{"formula": "monoclinic Sc3Se2Te2", "sg": "C2/m, No. 12", "xc": "DFT-PBEsol", "elastic Debye temperature θD [K]": 286.2}
{"formula": "monoclinic Cr2Ta2C3", "sg": "C2/m, No. 12", "xc": "DFT-HSE06", "elastic Debye temperature θD [K]": 601.1}
{"formula": "CaSc2O4", "sg": "P21/m", "xc": "DFT-PBEsol", "elastic Debye temperature θD [K]": 477.4}
{"formula": "trigonal Ga2AlPSb2", "sg": "P3m1, No. 156", "xc": "DFT-PBEsol", "elastic Debye temperature θD [K]": 294.3}